Calculated properties

alpha-GeSe [#62]
functional: rev-vdW-DF2
ΔHf: -0.22 eV per atom
measured: formation enthalpy = -50.3 kJ/mol, or -0.261 eV/atom (298.15 K, fluorine combustion calorimetry)

Li2CdSnSe4 [#31]
functional: r2SCAN+rVV10
ΔHf: -0.91 eV per atom